DFT results

C [Fd-3m], B on C's site at the 30° Shockley partial, Burgers vector 1/6⟨112⟩, line along ⟨110⟩, glide plane (111), core structure: glide set, with its core atoms paired along the line, one defect per 10.1 Å of line / r2SCAN / nearest-neighbor distance of B in bulk, q = -1: 1.58 Å / Löwdin partial charge of B in the bulk for the -1 charge state: -0.03 e
InGaZnO4 [P2/m, no. 10], W_Ga, host with row-type Ga–Zn order, defect in charge state q = +3 / r2SCAN / net Bader charge of one indium atom located 3.7 Å from the centre of the defect: 1.95 e
amorphous HfO2 with 6.7 OH per nm², full inhibitor layer of 1,2-ethanedithiol (bound by ethanedithiol + OH* → C2H5S2* + H2O), 1.19 nm² cell, 3.3 molecules per nm² / ωB97M-V//r2SCAN+rVV10 (remark: r2SCAN+rVV10 missed its lab check on layers' densities and losses; one patch of a glass that a learned potential made; the full layer is unfavourable at 200 °C and 100 Pa) / reaction energy per molecule, averaged over the layer: -0.17 eV / adsorption reaction energy of the weakest-bound molecule in the layer (negative = exothermic): 0.21 eV
methyl-functionalized amorphous SiO2 (model of SiOCH) with 2.8 Si-CH3/nm² and 1.4 OH/nm², reaction OH* + benzotriazole → C6H4N3* + H2O, surface cell area 1.45 nm² / optB88-vdW//r2SCAN+rVV10 (remark: not checked against measurements; one patch of a glass that a learned potential made; the slab may have a lower form) / reaction energy to the adsorbed products, relative to the separated reactants: -0.12 eV / reaction energy to the fully separated products, referenced to the separated reactants: 0.18 eV / by-product desorption energy: 0.30 eV
amorphous InGaZnO_x (In/Ga/Zn molar ratio 2/1/2), O atom (bonded to 1 In, 1 Ga and 2 Zn; 2.79 Å from the defect) at an O vacancy holding one H (charge +1; as H on metal; the missing O was bonded to 1 In, 1 Ga and 1 Zn; nearest metals Ga at 1.8 Å, Zn at 1.9 Å, In at 2.2 Å, In at 3.5 Å and Ga at 3.5 Å) / r2SCAN (remark: such values missed their lab check; a learned potential made the glass) / nuclear quadrupole coupling constant C_Q of ¹⁷O: 3.34 MHz / η (EFG): 0.29
surface reaction SiCl3OCH(CH2N(CH3)2)(CH3)(ads) → SiCl2OCH(CH2N(CH3)2)(CH3)(ads) + Cl(ads) on δ-Ni2Si(100) (Ni termination, b < a < c setting) / rev-vdW-DF2 (remark: not checked against measurements) / reaction energy relative to isolated adsorbed species, without coadsorbate interactions: -1.41 eV
adsorbed CO on a hydroxylated wurtzite ZnO(10-10) slab with 3.0 terminal OH, 3.0 bridging OH and 3.0 H2O per square nanometre, coverage 0.75 per nm², reacted: CHO2 (with OH from the surface, on Zn) / ωB97M-V//r2SCAN+rVV10 (remark: not checked against measurements; other products may be lower) / adsorption energy of the reacted state relative to the gas-phase molecule (negative if exothermic): 0.01 eV
clean TiO2(110) (rutile), etch step *TiBr + HBr(g) → *TiBr-Br + H (on 1 O) (HBr splitting its H-Br bond; once the site has reacted with 1 HBr), 1.15 nm² supercell / r2SCAN+rVV10 (remark: not checked against measurements; a barrierless path may exist; a higher saddle may lie on the way; a lower path may exist; sensitive to the slab's thickness; the saddle covers only a later part of the step) / activation energy E_a, referenced to the adsorbed state: 0.18 eV / transition state energy with respect to the separated reactants: -0.17 eV / maximum energy climb along the reaction path, from any state to a later one: 0.18 eV
bare W(100) slab, one impact of a neutral 8 eV He atom, projectile launched perpendicular to the surface, aimed to miss one top-layer tungsten atom by 1.45 Å and another by 1.70 Å, 0 K target, depths taken from the highest host atom, negative above it / r2SCAN molecular dynamics (remark: one trajectory, not a mean) / potential energy gain after 99.8 fs: 0.42 eV
Rh substituting for one Ru atom at a depth of 1.3 Å in Al-terminated RuAl(100) / r2SCAN+rVV10 on rescaled rev-vdW-DF2 geometries (remark: the same calculation in rev-vdW-DF2 missed its lab check on pure metals) / substitutional energy of Rh at the Ru site (μ_Rh and μ_Ru from the pure solids): -0.91 eV / impurity segregation energy, E(this site) − E(same site type 4.3 Å deep): 0.19 eV
hydroxylated α-Al2O3(0001) surface with 15.3 bridging OH groups per nm², band of the bend of OH bonded to two Al and Hf (the lower in wavenumber of 2 such; one mode per cell) at the reacting site after the step O-H* + HfI4 → O-HfI3* + HI, 1.4 nm² surface cell / r2SCAN+rVV10 (remark: such values missed their lab check in r2SCAN+rVV10; the product may have lower forms) / ν̃_harm: 1083 cm^-1 / harmonic band position after H → D exchange: 807 cm^-1
Ir [Fm-3m, no. 225], free-standing 1.11 nm thick (111) film, thickness: 5 atomic layers, top-side adsorbate: ordered O at 7.8 atoms/nm², temperature: 300 K, transport direction: [1-21] / r2SCAN (remark: not checked against measurements) / width-normalized ballistic conductance at ΔE_F = -0.2 eV: 21.1 G₀/nm / width-normalized ballistic conductance at ΔE_F = -0.1 eV: 21.1 G₀/nm / width-normalized ballistic conductance at ΔE_F = +0.1 eV: 20.8 G₀/nm / width-normalized ballistic conductance at ΔE_F = +0.2 eV: 18.9 G₀/nm
F on O's site in amorphous In-Zn oxide (In:Zn = 1:1), at an O site originally bonded to Zn at 1.95 Å, In at 2.05 Å, In at 2.11 Å / HSE06 (relaxed in HSE06) (remark: a learned potential made the glass; not checked against measurements; one site in one model) / reaction energy E_r for occupying the vacant O site from ½F2 (charge state going from 0 to +1, electron chemical potential at the CBM, negative if downhill): -4.36 eV / reaction energy E_r for occupying the vacant O site from ½F2 (charge state going from +2 to +1, electron chemical potential at the CBM, negative if downhill): -4.39 eV
Cl on O's site in amorphous In-Ga oxide (In:Ga = 2:1), at an O site originally bonded to Ga at 1.86 Å, Ga at 1.94 Å, In at 2.26 Å / DD-PBE0 (remark: a learned potential made the glass; not checked against measurements; one site in one model; includes a lasting rearrangement of the glass) / (+/−) charge transition level below the CBM: -0.77 eV
Pca2₁ Hf0.5Zr0.5O2 with 6.25% Mg on cation sites, compensated by vacancies on 3.12% of O sites, (001)-oriented film at 0% biaxial strain, single Hf15Zr15Mg2O62 special quasirandom structure / LDA (remark: not checked against measurements) / a lattice parameter: 5.167 Å / unit-cell parameter b: 5.002 Å / c-axis lattice parameter: 5.030 Å
the reaction 3 RhF6(g) + 17/2 SiH3N(CH3)2(g) → Rh3Si4(s) + 9/2 SiF4(g) + 17/2 HN(CH3)2(g) + 17/2 H2(g) / rev-vdW-DF2 (remark: this method missed its lab check, putting depositions too far uphill) / reaction energy without zero-point or thermal corrections: -48.40 eV / reaction free energy ΔG(T = 200 °C, p_i = 1 bar for each gas): -53.27 eV / reaction free energy ΔG(T = 300 °C, p_i = 1 bar for each gas): -54.34 eV / reaction free energy ΔG(T = 400 °C, p_i = 1 bar for each gas): -55.40 eV
amorphous In-Ga oxide (In:Ga = 1:2), In atom (bonded to 5 O at 2.03 to 2.29 Å), defect-free, quenched sample 1 / HSE06 on r2SCAN geometries (remark: such values missed their lab check, which had only other elements; a learned potential made the glass) / ¹¹⁵In quadrupolar coupling constant C_Q: 372 MHz
Si [Fd-3m], ordered alloy with Ge on 1 of 2 Si sites, neutral SiGe cell of symmetry F-43m, in tension along [111], other stresses relaxed / RPBE / tensile stress (true) at 15% extension: 14.2 GPa / tensile stress (true) at 17.5% extension: 14.4 GPa / tensile stress (true) at 20% extension: 14.1 GPa
otherwise H-terminated 4H-SiC(0001), reaction SiH2Cl2(g) → SiH2Cl* + Cl* (dissociative adsorption) at two neighbouring top atoms (bare Si and bare Si), 0.98 nm² supercell / r2SCAN+rVV10 (remark: its electronic state is in doubt) / ZPE shift of the forward reaction barrier, from the adsorbed state: -0.03 eV / ZPE correction to the transition state energy, referenced to the separated reactants: -0.02 eV / ZPE correction to the adsorption energy of the unreacted adsorbed state: 0.01 eV / change in zero-point energy from the separated reactants to the product: 0.05 eV
non-crystalline Ga-Zn oxide of metal composition Ga:Zn = 1:5, O atom (bonded to 4 Zn; 3.02 Å from the defect) at an O vacancy holding one H (charge -1; as H on metal; the missing O was bonded to 2 Ga and 1 Zn; nearest metals Ga at 1.7 Å, Zn at 1.8 Å, Ga at 2.5 Å, Zn at 3.1 Å and Zn at 3.3 Å) / r2SCAN (remark: such values missed their lab check; a learned potential made the glass; metals trap two of the electrons, and in HSE06 such forms are almost never as stable as charge +1) / nuclear quadrupole coupling constant C_Q of ¹⁷O: 2.24 MHz / η (EFG): 0.76
regular Si-N bond near the interface of Si2N2O on Si(001), 2.2 Å into the amorphous Si2N2O from interface 1, total charge 0, reaction: Si-N + H2 → Si-H + H-N / r2SCAN + transition-state theory with a kT/h prefactor (remark: one path at one site in one model; not checked against measurements) / base-10 logarithm of the zero-point-corrected forward rate in s⁻¹ at 125 °C: 1.4 / base-10 logarithm of the zero-point-corrected forward rate in s⁻¹ at 400 °C: 6.4 / log10(k_reverse [s⁻¹]) at 125 °C, incl. ZPE: -7.0 / log10(k_reverse [s⁻¹]) at 400 °C, incl. ZPE: 1.3
CaCo2Si2 [I4/mmm, no. 139], monocrystalline with (110) top facet, current flow along [1-10], zero surface specularity / r2SCAN + a Boltzmann size-effect model (remark: not checked against measurements; its bulk resistivity comes from a calculation that missed its lab check) / 295 K resistivity of a 5 nm-thick film: 28.3 μΩ·cm / 295 K resistivity of a 10 nm-thick film: 21.4 μΩ·cm / 295 K resistivity of a 20 nm-thick film: 17.6 μΩ·cm
Ge [Fd-3m, no. 227], interstitial Cu at the coherent twin boundary on (111), defect charge of +1 / r2SCAN (VASP) / Q_Bader(Cu), lowest-energy fault site: 0.1 e / d_min(Cu–Ge) at the minimum-energy site in the fault: 2.448 Å / Bader charge of Cu far from the fault: 0.1 e / shortest Cu–Ge bond length far from the fault: 2.447 Å
reaction TiCpCl3* + Al(CH3)3* → Al(CH3)3Cl* + TiCpCl2* on Al-terminated γ-TiAl(110) / harmonic transition-state theory on RPBE//rev-vdW-DF2 (remark: may include the slab's own magnetism; only an estimate, as no saddle converged) / log₁₀(k_1/s⁻¹), forward step, per site with θ = 1 for each adsorbed reactant, T = 200 °C: 1.6 / log₁₀(k_1/s⁻¹), forward step, per site with θ = 1 for each adsorbed reactant, T = 300 °C: 3.2 / log₁₀(k_1/s⁻¹), forward step, per site with θ = 1 for each adsorbed reactant, T = 400 °C: 4.4 / log10 of the site-normalized backward rate constant in s⁻¹ at unit coverages, 300 °C: 0.3